## a-In$_2$O$_3$, In atom (bonded to 5 O; to 4 O without the defect; 2.89 Å from the defect) at interstitial H (charge -1; as a hydroxyl; nearest metals In at 2.4 Å, In at 2.6 Å, In at 2.6 Å, In at 2.9 Å and In at 2.9 Å)
LAK on r2SCAN geometries results
remark: such values missed their lab check, which had only other elements; a learned potential made the glass; it may ionize in a larger cell; metals trap two of the electrons, and in HSE06 such forms are almost never as stable as charge +1; includes a lasting rearrangement of the glass
¹¹⁵In quadrupole coupling C_Q (eQV_zz/h): -225 MHz

## atomic hydrogen on the aluminum/scandium-terminated (111) face of Al$_3$Sc precovered with scandium at 10.3 atoms/nm², slab area 1.16 × 10⁻¹⁴ cm² per cell
optB88-vdW//rev-vdW-DF2 results
remark: the same calculation in rev-vdW-DF2 missed its lab check on clean surfaces; the program warned about an electronic state
formation energy w.r.t. H$_2$ gas: -1.09 eV
adsorption energy penalty vs. the clean surface (positive = weaker binding): -0.65 eV